formula & space group & system & method & remark & result \\
\hline
CCHCHCHC on N/Ru(0001) at an N precoverage of 3.9 atoms/nm² & - & 1.02 nm² cell & rev-vdW-DF2 & this method missed its lab check on clean surfaces; the layer rearranges into a higher form than its reference, and a lower one may exist; the search may have missed a lower arrangement of the layer & formation energy (against CH4(g) and H2(g)) 4.78 eV; change in adsorption energy from the clean surface (positive if weaker) 0.99 eV \\
clean (110) surface of tungsten & - & bis(cyclopentadienyl)dimethylhafnium adsorbed on a full inhibitor layer of bis(dimethylamino)dimethylsilane (bound by SiMe2(NMe2)2 → SiC4H12N* + C2H6N*; 1.3 per nm²), 1.48 nm² cell, gas at 10 Pa & transition-state theory on optB88-vdW//r²SCAN+rVV10 & not checked against measurements; with estimated vibrations & log10 of the equilibrium fractional coverage by the intact molecule, ignoring reactions (250 °C) -6.2 \\
amorphous In-Ga-Zn oxide (In:Ga:Zn = 1:2:1) & - & O atom (bonded to 2 In and 1 Ga; 2.70 Å from the defect) at interstitial H (charge -1; as a hydroxyl; nearest metals Ga at 2.5 Å, Ga at 2.6 Å, Ga at 2.6 Å, Ga at 2.6 Å and In at 2.6 Å) & r2SCAN & not checked against measurements; a learned potential made the glass; metals trap two of the electrons, and in HSE06 such forms are almost never as stable as charge +1; without the cell's charged background, about 0.2 eV higher per unit of positive charge; with the core hole its sign may differ & initial-state O 1s binding-energy shift (relative to its element's mean in the defect-free film) -0.46 eV; initial-state O 1s binding-energy shift (relative to the same atom without the defect) -0.21 eV \\
Au_4 on the (101) face of α-cristobalite SiO₂, single silanol number 4.9 OH/nm² & - & lowest form found, unreacted with the surface & r²SCAN+rVV10 & this method missed its lab check; may include a change of the surface itself & binding energy per atom against isolated adatoms (positive if bound) 1.62 eV; energy to detach one atom as an isolated adatom 2.61 eV; energy per atom relative to the bulk metal 1.66 eV; binding energy per atom against free atoms (positive if bound) 2.16 eV; energy to split into adsorbed clusters of 2 and 2 atoms 0.97 eV \\
clean (110) surface of molybdenum & - & reaction [C2H5O]* + MoO2Cl2 → Cl* + [C2H5O]MoO2Cl* at a full inhibitor layer of ethanol (bound by EtOH → C2H5O* + ½ H2; 5.9 per nm²), 1.54 nm² cell & r²SCAN+rVV10 & not checked against measurements; from a constrained structure, not a true saddle; the top may be a constrained point on the way into the layer & transition-state energy (relative to the separated reactants) -0.74 eV \\
O-vacancy defect near the interface of an amorphous SiO₂ film on amorphous InGaZnO₄ & - & 4.2 Å into the amorphous InGaZnO4 from interface 1, at a site bonded to 1 Ga + 2 In & HSE06 & one site in one model; a metastable level; the glass itself may hold the carrier; not converged with the cell's size; this method missed its lab check; includes rebonding & vertical level above valence band of amorphous InGaZnO4 (charge 0 to +1) 0.72 eV; relaxation energy after the vertical transition (charge 0 to +1) 1.50 eV; mass-weighted displacement ΔQ between the charge states (+1/0) 16.0 amu^½ Å \\
gas-phase dissociation InMe2(PH3)⁻ (in loosely held pieces) → InMe(PH3) + CH3⁻ & - & - & ωB97M-V//ωB97X-D3(BJ) & not checked against measurements & dissociation energy at 0 K 2.28 eV \\
low-density a-InGaZnO₄ model with ρ = 5.53 g·cm⁻³ & - & Zn atom (bonded to 4 O; 3.50 Å from the defect) at an O vacancy holding one H (charge -1; as H on metal; the missing O was bonded to 2 In and 1 Ga; nearest metals Ga at 2.0 Å, In at 2.6 Å, In at 2.9 Å, Ga at 2.9 Å and Zn at 3.3 Å) & HSE06 on r²SCAN geometries & such values missed their lab check; a learned potential made the glass; metals trap two of the electrons, and in HSE06 such forms are almost never as stable as charge +1; the sign means little, as η is near 1 & quadrupole coupling C_Q of ⁶⁷Zn 15.0 MHz \\
Ti & P63/mmc & randomly placed interstitial H atoms, 12.0 per 100 lattice sites, atoms at rest, averaged over directions & r²SCAN + Kubo-Greenwood on PBEsol geometries & not checked against measurements; the extrapolation to zero broadening is over 20% unsure & residual resistivity 42.7 μΩ cm; residual resistivity per defect concentration 3.6 μΩ cm per % of sites \\
the gas-phase dissociative ionization e⁻ + MoF5 → MoF4⁺ + F + 2 e⁻ & - & - & B2GP-PLYP-D3(BJ)//ωB97X-D3(BJ) & not checked against measurements & thermochemical threshold energy at 0 K 13.47 eV \\
diamond cubic Si & Fd3̄m & S on a lattice site, charge +1, 1 unpaired electron, no free-carrier scattering, 1e20 defects/cm³ & r²SCAN + T-matrix and Boltzmann transport & this method missed its lab check on dopants that give free carriers; leaves out scattering by the defect's spin or reorientation & mean phonon-defect scattering rate from the mass change alone (1 THz) 0.00053 ns⁻¹; mean phonon-defect scattering rate from the mass change alone (1.5 THz) 0.0029 ns⁻¹; mean phonon-defect scattering rate from the mass change alone (2 THz) 0.010 ns⁻¹; mean phonon-defect scattering rate from the mass change alone (3 THz) 0.088 ns⁻¹; mean phonon-defect scattering rate from the mass change alone (4 THz) 0.63 ns⁻¹; mean phonon-defect scattering rate from the mass change alone (6 THz) 1.0 ns⁻¹ \\
amorphous HfO2 on amorphous In3GaZn2O8 & - & O atom (bonded to 2 Hf at 2.01 to 2.04 Å and 1 Zn at 2.08 Å; 4.9 Å from the defect's centre; 1.4 Å into the amorphous HfO2 from the interface) at an O vacancy (charge 0; 4.4 Å into the amorphous HfO2 from the interface) in a stack & HSE06 ΔSCF & atoms' shifts narrowly missed their lab check; one small model of the interface; includes this model's interface dipole & core-level O 1s binding-energy shift (relative to the mean line inside the amorphous In3GaZn2O8 without the defect) -0.94 eV \\
amorphous Al2O3 on amorphous InGaZnO4 & - & Ga atom (bonded to 5 O at 1.87 to 2.10 Å; 1.1 Å into the amorphous InGaZnO4 from the interface) in a stack & r²SCAN ΔSCF on HSE06 geometries & atoms' shifts narrowly missed their lab check; one small model of the interface & core-level Ga 2p binding-energy shift (relative to the mean line inside the amorphous InGaZnO4) 0.26 eV \\
amorphous Si₃N₄ film surface with NH₂ and NH site densities of 4.3 and 4.3 nm⁻², respectively & - & reaction N-H* + Ru(EtCp)2 → N-Ru(EtCp)* + EtCpH (Ru(EtCp)2 = bis(ethylcyclopentadienyl)ruthenium) at a full inhibitor layer of pivalic acid (bound by tBuCOOH + NH2* → C5H9O2* + NH3; 3.4 per nm²), 1.16 nm² cell & ωB97M-V//r²SCAN+rVV10 & not checked against measurements; a structure isn't fully relaxed; from a constrained structure, not a true saddle; its edge-sharing tetrahedra may be unusually reactive; one patch of a glass that a learned potential made; the slab has a lower form & transition-state energy (relative to the separated reactants) 9.31 eV; activation barrier (from the adsorbed state) 10.04 eV; shift of the transition-state energy by the inhibitor (inhibited less uninhibited surface, each at its best site) 7.32 eV \\
Ag at the Pd site of monolayer PdSe₂ in the pentagonal phase (free-standing) & - & - & HSE06 & such values missed their lab check & transition level above valence band (+1/0) 0.33 eV; transition level below conduction band (+1/0) 1.88 eV; transition level relative to the vacuum level (+1/0) -5.64 eV; transition level above valence band (0/-1) 1.72 eV; transition level below conduction band (0/-1) 0.50 eV; transition level relative to the vacuum level (0/-1) -4.26 eV \\
Ru at the Cu Σ11 (332) symmetric tilt GB with [11̄0] tilt axis (fcc) & - & one solute atom per 1.20 nm² & RPBE & only its sign in r2SCAN was checked against measurements & Rice-Wang change in the work of separation per solute atom (negative if embrittling) (solute left where the cleavage finds it) 0.42 eV \\